DFT results

We ran RPBE//rev-vdW-DF2 on the reaction Ru(dmbd)(CO)2* → Ru(dmbd)(CO)* + CO* on Ru(0001) (dmbd: 2,3-dimethylbutadiene) and found that its forward barrier Ea,fwd, referenced to the adsorbed reactant is 0.04 eV.